DFT results

Ag2CdZn3Ga2S8 (space group P1), -3% uniaxial strain along [010]; DFT-r2SCAN; mean electron effective mass: 0.19 electron masses
HfSnO4 (space group Pnc2); DFT-PBEsol; volume: 12 Å³ per atom
Ge6Se5Te (space group #12); BLYP; volume: 28 Å³ per atom
Ti4InN2S (space group P-6m2); HSEsol; elastic constant C33: 336.9 GPa; elastic constant C44: 131.1 GPa; Poisson's ratio (Hill average): 0.225; longitudinal speed of sound in a polycrystal: 7.527 km/s; transverse speed of sound in a polycrystal: 4.482 km/s; elastic Debye temperature: 632.5 K
Au3Lu2Y (space group #123); rev-vdW-DF2; reflectance at 589 nm: 49.57 %; refractive index at 589 nm: 1.496; refractive index at 193 nm: 1.723; extinction coefficient at 193 nm: 2.053
In4SnS7 (space group #164); r²SCAN+rVV10; formation energy: -0.7 eV per atom
Ta3Nb2Rh (space group P4/mmm), +0.75% biaxial strain in the (001) plane; DFT-r2SCAN; volume: 17 Å³ per atom
AlPt3 (space group #221); LAK; density of states within about 0.2 eV of the Fermi level: 0.683 states/eV per atom; mean Fermi velocity: 3.891 10⁵ m/s
WLi2NaF6 (space group #148); WC (remark: doubtful: a missing or small moment may come from starting with too little spin, or none); formation energy: -2.6 eV per atom
PtCoLa2C (space group #123); DFT-HSE06; elastic constant C33: 319.6 GPa; elastic constant C44: 13.96 GPa; Poisson's ratio (Hill average): 0.347; longitudinal speed of sound in a polycrystal: 4.222 km/s; transverse speed of sound in a polycrystal: 2.045 km/s; elastic Debye temperature: 251.7 K
HgPbSe2 (space group #123); DFT-HSE06; density of states within about 0.2 eV of the Fermi level: 0.211 states/eV per atom
double perovskite NbAlSr2O6, uniaxial [111] strain of +3.6%, laterally clamped; HSE06+BSE; binding energy of the lowest direct exciton: 0.731 eV; refractive index at 589 nm with excitons: 2.191